First-principles data

compound & symmetry & system & functional & remark & formation energy [eV] \\
\hline
AlCo$_{2}$Mo & #225 & neutral Mo antisite on the Co site, supercell size: 32 atoms, reference: pure elements & BEEF-vdW & - & 0.4 \\
Ga$_{3}$In$_{4}$As$_{7}$ & #1 & neutral In monovacancy (site 3 of 4), supercell size: 28 atoms, reference: pure elements & HSE06 & doubtful: it includes the strain energy of another functional's geometry & 4.1 \\
Hg$_{5}$Mg$_{2}$Te$_{7}$ & #8 & neutral Mg monovacancy (site 2 of 2), supercell size: 42 atoms, reference: pure elements & r²SCAN & doubtful & 3.9 \\
AuRb$_{4}$Br$_{3}$ & #65 & neutral Br monovacancy (site 1 of 2), supercell size: 32 atoms, reference: pure elements & GGA-PBEsol & - & 4.0 \\
Ga$_{3}$InP$_{4}$ & #115 & neutral Ga antisite on the In site, supercell size: 32 atoms, reference: pure elements & r²SCAN & - & -0.4 \\
AlTa & #194 & neutral Ta antisite on the Al site, 36-atom simulation cell, Ta-rich chemical potentials & SCAN+rVV10 & doubtful: it includes the strain energy of another functional's geometry & 0.4 \\
Nb$_{3}$TaTi$_{4}$C$_{8}$ & #12 & neutral Ta antisite on the Ti site (site 1 of 2), supercell size: 48 atoms, reference: pure elements & HSE06 & doubtful: it includes the strain energy of another functional's geometry & 0.4 \\
LuGe2TaO8 & I-4 & neutral O vacancy (site 2 of 2), 24-atom cell, from the pure elements & r²SCAN & - & 4.0 \\
GaPt$_{2}$Mg$_{4}$Si & #187 & neutral Pt monovacancy (next to 3 Ga), supercell size: 32 atoms, reference: pure elements & HSE06 & doubtful: it includes the strain energy of another functional's geometry & 4.4 \\
Si5Ge4Sn & Cm & neutral Sn-on-Ge antisite (next to 2 Ge, 1 Si and 1 Sn), 30-atom cell, from the pure elements & HSE06 & doubtful: it includes the strain energy of another functional's geometry & 0.4 \\
Zr2Ti3NbN6 & Pm & neutral Ti vacancy (site 3 of 3), 24-atom cell, from the pure elements & PET-OMat-S (machine-learned potential) & - & 3.2 \\
PtCr$_{4}$Mo & #216 & neutral H interstitial, supercell size: 24 atoms, reference: pure elements & r2SCAN+SOC & - & 0.4 \\
Sc$_{8}$P$_{3}$Te$_{3}$S & #166 & neutral interstitial S, supercell size: 30 atoms, reference: pure elements & rev-vdW-DF2 & doubtful: it includes the strain energy of another functional's geometry & -4.8 \\
Ga$_{2}$In$_{5}$P$_{4}$As$_{3}$ & #8 & neutral In monovacancy (site 2 of 5), supercell size: 42 atoms, reference: pure elements & PBEsol+D3(BJ) & doubtful: it includes the strain energy of another functional's geometry & 3.6 \\
AlLa$_{2}$SrO & #123 & neutral interstitial La, supercell size: 30 atoms, reference: pure elements & HSE06 & doubtful: it includes the strain energy of another functional's geometry & 3.3 \\
Mo$_{2}$W$_{2}$GeSi$_{7}$ & #99 & neutral Ge antisite on the Mo site (next to 10 Si), supercell size: 48 atoms, reference: pure elements & r2SCAN+SOC & doubtful: it includes the strain energy of another functional's geometry & 6.6 \\